DFT results

Task: estimate the rev-vdW-DF2//r2SCAN+rVV10 result for CF$_{4}$ on the fluorinated anatase TiO$_{2}$(101) surface, terminal F 5.2 nm⁻², bridging F 5.2 nm⁻² (non-dissociative adsorption, θ = 0.86 nm⁻²) (remark: not checked against measurements).
Answer: E$_{ads}$ (negative for stable adsorption) -0.14 eV

Q: What does PBEsol (partly with r2SCAN force constants) + T-matrix and Boltzmann transport give for substitutional cadmium on the carbon site (Cd$_{\mathrm{C}}$) in 4H-silicon carbide (4H crystal, h site of the C sublattice, uncharged defects, spin 2S = 2, n$_{def}$ = 1×10²⁰ cm⁻³) (remark: the same calculation in r2SCAN missed its lab check; leaves out scattering by the defect's spin or reorientation; from a small supercell, whose images affect the defect strongly)?
A: The κ$_{L}$ (⊥ c, 300 K) is 115 W/mK and the lattice contribution to the thermal conductivity in the c direction at 300 K is 110 W/mK.